Computed values

crystal & space group & functional & result \\
\hline
tetragonal Ca₂Cu₄As₃P & P-4m2 & r²SCAN & interband imaginary permittivity ε″ at 0.5 eV 49; interband imaginary permittivity ε″ at 0.75 eV 23; interband imaginary permittivity ε″ at 1 eV 16; interband imaginary permittivity ε″ at 1.25 eV 7.4; interband imaginary permittivity ε″ at 1.5 eV 5.0; interband imaginary permittivity ε″ at 2 eV 4.3 \\
orthorhombic Y₂PtCu₃ & Pmm2 & r²SCAN & interband imaginary permittivity ε″ at 0.5 eV 74; interband imaginary permittivity ε″ at 0.75 eV 50; interband imaginary permittivity ε″ at 1 eV 38; interband imaginary permittivity ε″ at 1.25 eV 28; interband imaginary permittivity ε″ at 1.5 eV 18; interband imaginary permittivity ε″ at 2 eV 9.2 \\
Hf2TiP2 & P4/mbm & r²SCAN & interband imaginary permittivity ε″ at 3 eV 15; interband imaginary permittivity ε″ at 5 eV 11 \\
cubic ZrMoZn₄ & F-43m & r²SCAN & interband imaginary permittivity ε″ at 0.5 eV 75; interband imaginary permittivity ε″ at 0.75 eV 34; interband imaginary permittivity ε″ at 1 eV 42; interband imaginary permittivity ε″ at 1.25 eV 30; interband imaginary permittivity ε″ at 1.5 eV 22; interband imaginary permittivity ε″ at 2 eV 23 \\
tetragonal La₅Pd₂Al & I4/mcm & r²SCAN & interband imaginary permittivity ε″ at 0.5 eV 111; interband imaginary permittivity ε″ at 0.75 eV 74; interband imaginary permittivity ε″ at 1 eV 47; interband imaginary permittivity ε″ at 1.25 eV 37; interband imaginary permittivity ε″ at 1.5 eV 29; interband imaginary permittivity ε″ at 2 eV 18 \\
orthorhombic Y₄NiGe₈ & Pmm2 & r²SCAN & interband imaginary permittivity ε″ at 3 eV 13; interband imaginary permittivity ε″ at 5 eV 10 \\
Mn2Pt8P & P4/mmm & r²SCAN & interband imaginary permittivity ε″ at 3 eV 16; interband imaginary permittivity ε″ at 5 eV 6.7 \\
rhombohedral Mg₄Pd₂PtAg & R-3m & r²SCAN & interband imaginary permittivity ε″ at 3 eV 6.8; interband imaginary permittivity ε″ at 5 eV 3.3 \\
monoclinic Ca₃Ir₂Sn₄ & C2/m & r²SCAN & interband imaginary permittivity ε″ at 3 eV 11; interband imaginary permittivity ε″ at 5 eV 6.8 \\
tetragonal La₂Rh₄ZnP₃ & P-4m2 & r²SCAN & interband imaginary permittivity ε″ at 0.5 eV 48; interband imaginary permittivity ε″ at 0.75 eV 27; interband imaginary permittivity ε″ at 1 eV 28; interband imaginary permittivity ε″ at 1.25 eV 27; interband imaginary permittivity ε″ at 1.5 eV 19; interband imaginary permittivity ε″ at 2 eV 17 \\
tetragonal Hf₂AlGe₄ & P-4m2 & r²SCAN & interband imaginary permittivity ε″ at 0.5 eV 29; interband imaginary permittivity ε″ at 0.75 eV 33; interband imaginary permittivity ε″ at 1 eV 48; interband imaginary permittivity ε″ at 1.25 eV 36; interband imaginary permittivity ε″ at 1.5 eV 29; interband imaginary permittivity ε″ at 2 eV 26 \\
orthorhombic Sr₃Ag₉In₂ & Immm & r²SCAN & interband imaginary permittivity ε″ at 0.5 eV 106; interband imaginary permittivity ε″ at 0.75 eV 69; interband imaginary permittivity ε″ at 1 eV 43; interband imaginary permittivity ε″ at 1.25 eV 25; interband imaginary permittivity ε″ at 1.5 eV 19; interband imaginary permittivity ε″ at 2 eV 11 \\